Simulation summary

a-Al₂O₃ (7.2 OH/nm²), N atom (bonded to 2 C) of intact adsorbed 1,2,4-triazole, coverage 0.90 per nm² | r²SCAN on r²SCAN+rVV10 geometries (remark: one small patch, and a learned potential made the glass; the surface is metastable, as it has a lower form) | Bader charge on N in the ground state: -1.26 e | Q_Bader of N (final state, incl. core-hole charge): -1.10 e | ΔN_Bader of the adsorbate (core-hole state minus ground state, overestimates charge transfer): 0.10
wurtzite GaN in P63mc, Y on Ga's site, charge 0, atom: N with 3 Ga at 1.91 to 1.92 Å and 1 Y at 2.18 Å, 2.2 Å from the defect | r2SCAN | ground-state Bader charge of N: -1.69 e | change in N Bader charge relative to the perfect crystal: -0.08 e
β-Si₃N₄(0001) slab terminated by 6.0 NH₂ and 6.0 NH per square nanometer of surface, N atom (in Cl2H3HfN2; bonded to H, N and Hf) of the adsorbed product of the step N-HfCl3* + N2H4 → N-HfCl2(NHNH2)* + HCl (earlier: HfCl4 binds at N-H and loses Cl as HCl), coverage 0.67 per nm² | r²SCAN on r²SCAN+rVV10 geometries (remark: the product may have lower forms) | Bader charge on N in the ground state: -0.89 e | Q_Bader of N (final state, incl. core-hole charge): -0.85 e | ΔN_Bader of the adsorbate (core-hole state minus ground state, overestimates charge transfer): 0.23
hydroxylated monoclinic HfO2(-111), with 2.3 terminal OH and 2.3 bridging OH per nm², N atom (bonded to 2 C and Si, and to Hf of the surface) of intact adsorbed trimethyl(pyrrolidino)silane, coverage 0.76 per nm² | r²SCAN on r²SCAN+rVV10 geometries | Bader charge on N in the ground state: -1.43 e | Q_Bader of N (final state, incl. core-hole charge): -1.28 e | ΔN_Bader of the adsorbate (core-hole state minus ground state, overestimates charge transfer): 0.16
amorphous SiO2 with 4.1 OH per nm², N atom (in a molecule with no bond to the surface; bonded to 2 H and C; accepting an H bond from O, donating an H bond to O) of intact adsorbed BuNH2, coverage 0.69 per nm² | r²SCAN on r²SCAN+rVV10 geometries (remark: one small patch, and a learned potential made the glass; the surface is metastable, as it has a lower form) | Bader charge on N in the ground state: -1.22 e | Q_Bader of N (final state, incl. core-hole charge): -1.25 e | ΔN_Bader of the adsorbate (core-hole state minus ground state, overestimates charge transfer): 0.17
ruthenium aluminide in Pm3̄m, Nᵢ migration, at the highest saddle for diffusion in three dimensions, N next to 2 Ru and 2 Al | r2SCAN | net Bader charge of nitrogen: -1.53 e | QTAIM atomic basin volume of N: 10.0 Å³
gaseous (cyclopentadienyl)tris(dimethylamido)hafnium (HfCp(NMe2)3), N atom (bonded to 2 C and Hf; one of 3 alike), isolated molecule | r²SCAN on r²SCAN+rVV10 geometries | Bader charge on N in the ground state: -1.31 e | Q_Bader of N (final state, incl. core-hole charge): -1.20 e | spread of the N 1s initial-state shifts across like atoms (highest minus lowest): 0.27 eV
bare Ru(0001), N atom (in C2H6N; bonded to 2 C, and to 2 Ru of the surface) of the adsorbed product of the step Ta(NMe2)5 → Ta(NMe2)4* + NMe2*, coverage 0.99 per nm² | r²SCAN on r²SCAN+rVV10 geometries (remark: the product may have lower forms) | Bader charge on N in the ground state: -1.12 e | Q_Bader of N (final state, incl. core-hole charge): -1.14 e | ΔN_Bader of the adsorbate (core-hole state minus ground state, overestimates charge transfer): 0.72
NH₂/H-terminated Si(100)-(2×1) (one of each per dimer, all NH₂ on the same side of the dimer row), surface N atom (bonded to 2 H, and to Si of the adsorbate; donating an H bond to Cl, donating an H bond to N; 1.4 Å above the adsorbate-free surface's top heavy atom) beside reacted SiH2Cl2 (split into ClH4NSi (with NH2 from the slab, with no bond to the surface) and Cl (on Si)), coverage 0.85 per nm² | r²SCAN on r²SCAN+rVV10 geometries (remark: other products may be lower) | Bader charge on N in the ground state: -1.68 e | Q_Bader of N (final state, incl. core-hole charge): -1.43 e
bare Al(111), N atom (bonded to 2 C and Hf, and to Al of the surface; one of 2 alike) of intact adsorbed Hf(NMe2)4, coverage 0.91 per nm² | r²SCAN on r²SCAN+rVV10 geometries | Bader charge on N in the ground state: -1.47 e | Q_Bader of N (final state, incl. core-hole charge): -1.31 e | ΔN_Bader of the adsorbate (core-hole state minus ground state, overestimates charge transfer): 0.51
aluminum nitride, nitrogen-hydrogen pair (Nᵢ–Hᵢ), charge -2, atom: N with 1 N at 1.55 Å and 3 Al at 1.79 to 1.89 Å, part of the defect | r2SCAN | ground-state Bader charge of N: -1.61 e | change in N Bader charge relative to the perfect crystal: 0.79 e
sinoite (disilicon dinitride oxide), nitrogen-boron pair (N_O–B_Si), charge +2, atom: N with 1 N at 1.29 Å and 1 B at 1.48 Å, part of the defect | r2SCAN (remark: the ground state's spin is unsure; the vacancy's electrons may be shared out unevenly) | ground-state Bader charge of N: -0.67 e
gallium arsenide in F4̄3m, N_As at the (111) CTB, a rotation twin, charge 0 | r²SCAN (VASP) | Bader charge of N at the site nearest the fault plane: -1.4 e | d_min(N–Ga) at the site closest to the fault plane: 2.073 Å | off-center displacement of N at the site closest to the fault plane: 0.00 Å | Bader charge of N far from the fault: -1.4 e | smallest nitrogen–gallium separation well away from the fault: 2.075 Å | distance of the N atom from its ideal site in the bulk-like region far from the fault: 0.00 Å
clean NiSi(010) slab (Miller indices referred to the Pnma cell with b shortest), N atom (bonded to O and Co, and to Si and Ni of the surface) of intact adsorbed Co(CO)3(NO), coverage 0.89 per nm² | r²SCAN on r²SCAN+rVV10 geometries (remark: the thin slab distorts; the surface is metastable, as it has a lower form; partly dissociated, with a bond stretched by over 18%; a bond of the surface opens) | Bader charge on N in the ground state: -0.94 e | Q_Bader of N (final state, incl. core-hole charge): -0.90 e | ΔN_Bader of the adsorbate (core-hole state minus ground state, overestimates charge transfer): 0.80
clean (110) surface of molybdenum, N atom (bonded to 3 C, and to Mo of the surface) of intact adsorbed NEt3, coverage 0.89 per nm² | r²SCAN on r²SCAN+rVV10 geometries | Bader charge on N in the ground state: -1.08 e | Q_Bader of N (final state, incl. core-hole charge): -1.11 e | ΔN_Bader of the adsorbate (core-hole state minus ground state, overestimates charge transfer): 0.40
orthorhombic Hf0.5Zr0.5O2 between TiN(111) electrodes with 5.6 more O per nm², N atom (bonded to 6 Ti at 2.06 to 2.16 Å; 1.0 Å into the electrode from the electrode's outer plane that the polarization points towards) in a stack | r2SCAN (remark: one small model of the interface; the oxide has a head-to-head domain wall) | Bader charge on N in the ground state: -1.89 e
Ir(111), with a quarter layer of O in fcc hollows (2×2), N atom (bonded to N) of intact adsorbed N2, coverage 0.98 per nm² | r²SCAN on r²SCAN+rVV10 geometries | Bader charge on N in the ground state: 0.38 e | Q_Bader of N (final state, incl. core-hole charge): -0.56 e | ΔN_Bader of the adsorbate (core-hole state minus ground state, overestimates charge transfer): 0.95
pristine TiN (100) facet, N atom (bonded to 2 C, and to Ti of the surface) of intact adsorbed pyridine, coverage 0.86 per nm² | r²SCAN on r²SCAN+rVV10 geometries | Bader charge on N in the ground state: -1.28 e | Q_Bader of N (final state, incl. core-hole charge): -1.23 e | ΔN_Bader of the adsorbate (core-hole state minus ground state, overestimates charge transfer): 0.64
bare non-crystalline InGaZnO₄, N atom (bonded to 2 C and Hf, and to In of the surface) of intact adsorbed Hf(NMe2)4, coverage 0.86 per nm² | r²SCAN on r²SCAN+rVV10 geometries (remark: one small patch, and a learned potential made the glass; partly dissociated, with a bond stretched by over 18%) | Bader charge on N in the ground state: -1.27 e | Q_Bader of N (final state, incl. core-hole charge): -1.20 e | ΔN_Bader of the adsorbate (core-hole state minus ground state, overestimates charge transfer): 0.28
pristine NiAl (110) facet, N atom (bonded to 2 C and Hf; one of 2 alike) of intact adsorbed Hf(NMe2)4, coverage 1.08 per nm² | r²SCAN on r²SCAN+rVV10 geometries | Bader charge on N in the ground state: -1.28 e
tantalum in Im3̄m, interstitial nitrogen atom (Nᵢ), 108-site supercell | r2SCAN | net Bader charge of nitrogen: -1.78 e | d_min(N-Ta): 2.03 Å | N coordination number (CN): 6 | relaxation volume: 6.8 Å³ | lowest principal component of the defect's elastic dipole: 5.7 eV | intermediate principal value of the double-force tensor: 5.7 eV
hydroxylated monoclinic ZrO2(-111), with 4.5 bridging OH per nm², N atom (in C12H33HfN4; bonded to 2 C and Hf, and to Zr of the surface) of reacted Hf(NEtMe)4 (turned into C12H33HfN4 (with H from the slab, on O and Zr)), coverage 0.75 per nm² | r²SCAN on r²SCAN+rVV10 geometries (remark: other products may be lower) | Bader charge on N in the ground state: -1.29 e | Q_Bader of N (final state, incl. core-hole charge): -1.21 e | ΔN_Bader of the adsorbate (core-hole state minus ground state, overestimates charge transfer): 0.21
an extra N atom in amorphous TiSi, in one cell, at the most stable site, with nearby atoms Si 1.84, Ti 2.01, Ti 2.05, Ti 2.13, Ti 2.18, Ti 2.51 Å away | r2SCAN (remark: a learned potential made the glass) | QTAIM charge on N: -1.98 e | approx. partial volume V_N: 3.8 Å³ | largest shift in a host atom's position (one silicon atom): 1.44 Å
amorphous HfO₂ layer between (001)-oriented TiN electrodes with an additional 5.2 oxygen atoms per square nanometre, N atom (bonded to 1 C at 1.32 Å, 2 Ti at 2.05 to 2.10 Å and 1 Hf at 2.28 Å; bonded to the added C; 1.2 Å outside the electrode's outer plane) at interstitial C (in the electrode's outer plane) in a stack | r2SCAN (remark: one small model of the interface; the stack has a lower, rebuilt form; includes a wider rearrangement of the stack; atoms move off their sites) | Bader charge on N in the ground state: -1.47 e
cubic boron nitride, nitrogen monovacancy (V_N), charge -1, atom: N with 4 B at 1.54 to 1.56 Å, 2.6 Å from the defect | r2SCAN (remark: the vacancy's electrons may be shared out unevenly) | ground-state Bader charge of N: -2.23 e | change in N Bader charge relative to the perfect crystal: -0.04 e
(111)-oriented CoSi₂ with a bare surface ending in the atomic planes Si, Co, Si, N atom (in H7NSi3; bonded to 3 Si, and to Si of the surface) of reacted trisilylamine (split into H7NSi3 (on Co and Si), H (on Co) and H (on Co and Si)), coverage 0.91 per nm² | r²SCAN on r²SCAN+rVV10 geometries (remark: other products may be lower) | Bader charge on N in the ground state: -2.36 e | Q_Bader of N (final state, incl. core-hole charge): -1.82 e | ΔN_Bader of the adsorbate (core-hole state minus ground state, overestimates charge transfer): 0.69
TaN(100) (cubic, clean, distorted), surface N atom (bonded to 4 Ta, and to C of the adsorbate; 0.3 Å above the adsorbate-free surface's top heavy atom) beside intact adsorbed acetic acid, coverage 0.65 per nm² | r²SCAN on r²SCAN+rVV10 geometries (remark: the thin slab distorts; the surface is metastable, as it has a lower form; at best metastable, as a reacted form is lower) | Bader charge on N in the ground state: -1.45 e | Q_Bader of N (final state, incl. core-hole charge): -1.29 e
an extra N atom in amorphous Ti42Si8N50, in one cell, at the most stable site, with nearby atoms Ti 2.00, Ti 2.02, Ti 2.05, Ti 2.12 Å away | r2SCAN (remark: a most stable site has a host atom moved to another place, and a lower one may have been missed; a learned potential made the glass) | QTAIM charge on N: -1.55 e | approx. partial volume V_N: 1.7 Å³ | change in the cell's magnetic moment on adding N: -0.86 μB | largest shift in a host atom's position (one nitrogen atom): 2.95 Å
Ru₂Al₃ in I4/mmm, V_Al–N complex, the lowest of the inequivalent Al sites, N next to 1 Al and 4 Ru | r2SCAN | net Bader charge of nitrogen: -1.28 e | QTAIM atomic basin volume of N: 10.0 Å³